Calculated properties

We ran r2SCAN+rVV10 on hexagonal Yb3Si5(10-10) on top of cubic Li2S(111) and found that its minimum interfacial distance is 2.66 Å and its interface dipole potential step ΔV is 0.981 eV.
We ran r2SCAN+rVV10 on face-centered cubic Au(110) on top of hexagonal BeO(10-10) and found that its minimum interfacial distance is 2.50 Å and its interface dipole potential step ΔV is 0.633 eV.
We ran r2SCAN+rVV10 on P63/mmc Pt2B(0001) on R3c LiTaO3(11-20) and found that its minimum interfacial distance is 2.04 Å and its interface dipole potential step ΔV is 0.717 eV.
We ran r2SCAN+rVV10 on orthorhombic Pd3Te2(010) on top of cubic MgAl2O4(110) and found that its minimum interfacial distance is 2.19 Å and its interface dipole potential step ΔV is 0.393 eV.
When trigonal Ta2C(10-10) on top of orthorhombic SrCaGe(100) is calculated with r2SCAN+rVV10, the minimum interfacial distance is 2.60 Å and the interface dipole potential step ΔV is 2.01 eV.
We ran r2SCAN+rVV10 on bct In(001) on top of tetragonal LaOBr(001) and found that its minimum interfacial distance is 3.52 Å and its interface dipole potential step ΔV is 0.233 eV.
When bct In(101) on top of trigonal HfSe2(0001) is calculated with r2SCAN+rVV10, the minimum interfacial distance is 3.22 Å and the interface dipole potential step ΔV is -1.07 eV.
We ran r2SCAN+rVV10 on hexagonal Ho(0001) on top of cubic SrSe(100) and found that its minimum interfacial distance is 3.08 Å and its interface dipole potential step ΔV is 1.19 eV.
When rhombohedral Ni3C(01-12) on top of hexagonal AlN(10-10) is calculated with r2SCAN+rVV10, the minimum interfacial distance is 1.92 Å and the interface dipole potential step ΔV is 0.382 eV.
When body-centered cubic W(110) on top of rhombohedral InGaZnO4(11-20) is calculated with r2SCAN+rVV10, the minimum interfacial distance is 1.92 Å and the interface dipole potential step ΔV is 1.06 eV.
When Fm-3m Pt(100) on F-43m ZrCoBi(100) is calculated with r2SCAN+rVV10, the minimum interfacial distance is 2.48 Å and the interface dipole potential step ΔV is 2.26 eV.
When cubic Ir(100) on top of B1 LiF(100) is calculated with r2SCAN+rVV10, the minimum interfacial distance is 2.66 Å and the interface dipole potential step ΔV is 1.72 eV.